First-principles data

## Nb4Mn8Sn3Ge [Pm-3m], (110) surface
r2SCAN meta-GGA results
surface energy: 1.39 J/m2

## (100) FrCsPtSb2 surface [Cmcm]
r2SCAN+rVV10 results
surface energy: 0.33 J/m2

## (10-11) Ti2AlC MAX phase surface [P6_3/mmc]
r2SCAN meta-GGA results
surface energy: 2.26 J/m2

## (01-18) Y3Rh2Sb3 surface [R-3m]
r2SCAN meta-GGA results
surface energy: 0.84 J/m2

## (100) Cs2ZnGe4S10 surface [I-4]
r2SCAN meta-GGA results
surface energy: 0.22 J/m2

## (110) Mn3Ir surface [Cmcm]
r2SCAN meta-GGA results
surface energy: 2.01 J/m2

## (101) NaLi2Mn4N3S surface [P4mm]
r2SCAN meta-GGA results
remark: perhaps lowered by a distortion
surface energy: 0.34 J/m2

## LiGaI4 [P21/c], (111) surface
r2SCAN+rVV10 results
surface energy: 0.19 J/m2

## Rb3Hg2 [Immm], (112) surface
r2SCAN meta-GGA results
remark: perhaps lowered by a distortion
surface energy: 0.13 J/m2

## (0001) K2Sb2Te3 surface [R-3m]
r2SCAN+rVV10 results
remark: perhaps lowered by a distortion
surface energy: 0.04 J/m2

## (171) ScNi2Pd4 surface [Cmmm]
r2SCAN meta-GGA results
surface energy: 1.67 J/m2

## NbWFe4 [P63mc], (20-21) surface
r2SCAN meta-GGA results
surface energy: 2.83 J/m2

## (111) Lu2MgSe4 surface [Fd-3m]
r2SCAN meta-GGA results
surface energy: 0.76 J/m2

## (111) NaTlBr4 surface [P2_12_12_1]
r2SCAN+rVV10 results
remark: perhaps lowered by a distortion
surface energy: 0.19 J/m2

## Mn3Ir2Al [Fd-3m], (210) surface
r2SCAN meta-GGA results
surface energy: 1.96 J/m2

## AgGaS2 [P3m1], (01-11) surface
r2SCAN meta-GGA results
surface energy: 0.26 J/m2

## (310) Mn2SiN3 surface [Cmc2_1]
r2SCAN meta-GGA results
surface energy: 1.76 J/m2

## (213) chalcopyrite zinc tin antimonide surface
r2SCAN+rVV10 results
remark: may be polar
surface energy: 0.71 J/m2

## (141) Li2FeN2 surface [Ibam]
DFT (PBEsol) results
surface energy: 0.87 J/m2

## MgRu2O6 [P-31m], (0001) surface
r2SCAN meta-GGA results
remark: may be polar
surface energy: 1.07 J/m2

## (311) SnGe7 surface [P-43m]
r2SCAN meta-GGA results
surface energy: 0.99 J/m2

## (101) WFe3P2 surface [Pmn2_1]
r2SCAN meta-GGA results
surface energy: 2.06 J/m2

## (10-13) Ca7Ni13 surface [P-6m2]
r2SCAN meta-GGA results
surface energy: 1.19 J/m2

## (10-1) Si2B11P surface [Cm]
r2SCAN meta-GGA results
remark: may be polar
surface energy: 2.79 J/m2

## (211) V6InGa surface [Pm-3]
r2SCAN meta-GGA results
surface energy: 2.06 J/m2

## (0001) vanadium nitride surface [P6_3/mmc]
r2SCAN meta-GGA results
surface energy: 1.20 J/m2

## (100) Tl4In2Se5 surface [P2_1/c]
r2SCAN+rVV10 results
surface energy: 0.22 J/m2

## (100) Cr3Si-type Nb3Si surface
r2SCAN meta-GGA results
surface energy: 2.27 J/m2

## (102) MgZnS2 surface [I-42d]
r2SCAN meta-GGA results
surface energy: 0.60 J/m2

## NaGaS2 [I-42d], (101) surface
r2SCAN meta-GGA results
surface energy: 0.50 J/m2

## (113) ZrIr4Zn surface [P4/mmm]
r2SCAN meta-GGA results
surface energy: 2.27 J/m2

## (101) Pd4P surface [Pm]
r2SCAN meta-GGA results
surface energy: 1.34 J/m2